Calculated properties

Task: estimate the r2SCAN+rVV10 result for Pt<sub>4</sub>Se<sub>3</sub>Cl<sub>2</sub> (P-3m1).
Answer: E<sub>form</sub> -0.4 eV atom⁻¹

Task: estimate the r2SCAN+U+rVV10 result for Tl2NiCoCl6 (Pmc21).
Answer: E<sub>form</sub> -1.1 eV atom⁻¹

Q: What does r2SCAN+U give for quadruple perovskite YCu<sub>3</sub>Co<sub>4</sub>O<sub>12</sub>?
A: The E<sub>form</sub> is -1.4 eV atom⁻¹.

Q: What does r2SCAN give for Li<sub>2</sub>PdPb (F-43m)?
A: The E<sub>form</sub> is -0.5 eV atom⁻¹.

Task: estimate the r2SCAN result for Sr2TiO4 (P21/m).
Answer: E<sub>form</sub> -3.3 eV atom⁻¹
Experiment gives Sr2TiO4 (I4/mmm) a formation enthalpy of -2287.4 kJ/mol, or -3.3868 eV/atom (298 K).

Q: What does r2SCAN give for KV<sub>2</sub>O<sub>4</sub> (C2/m)?
A: The E<sub>form</sub> is -2.5 eV atom⁻¹.

Q: What does r2SCAN+rVV10 give for RbBr<sub>2</sub>F (P4/mmm)?
A: The E<sub>form</sub> is -1.5 eV atom⁻¹.

Q: What does PBE give for YF (P-3m1)?
A: The E<sub>form</sub> is -2.4 eV atom⁻¹.

Task: estimate the PBE result for CeB<sub>2</sub>C (R-3m).
Answer: E<sub>form</sub> -0.5 eV atom⁻¹

Task: estimate the r2SCAN+rVV10 result for Na<sub>2</sub>CdSe<sub>2</sub> (P2<sub>1</sub>2<sub>1</sub>2<sub>1</sub>).
Answer: E<sub>form</sub> -1.0 eV atom⁻¹

Q: What does r2SCAN give for SrB<sub>2</sub>C<sub>2</sub> (P4/mbm)?
A: The E<sub>form</sub> is -0.4 eV atom⁻¹.

Task: estimate the PBE result for Mg<sub>2</sub>Hf<sub>7</sub>Os<sub>3</sub>Rh<sub>6</sub> (P-3m1).
Answer: E<sub>form</sub> -0.8 eV atom⁻¹

Task: estimate the r2SCAN result for Mn3RhPt4 (Cmmm).
Answer: E<sub>form</sub> -0.6 eV atom⁻¹

Q: What does r2SCAN+D4 give for N<sub>2</sub>H<sub>2</sub>S<sub>3</sub>Cl<sub>4</sub> (C2)?
A: The E<sub>form</sub> is 0.0 eV atom⁻¹.

Q: What does r2SCAN+rVV10 give for Zn<sub>2</sub>AuGaTe<sub>4</sub> (I-42m)?
A: The E<sub>form</sub> is -0.4 eV atom⁻¹.

Q: What does r2SCAN+rVV10 give for Cs<sub>4</sub>Au<sub>2</sub>O (I-42m)?
A: The E<sub>form</sub> is -0.6 eV atom⁻¹.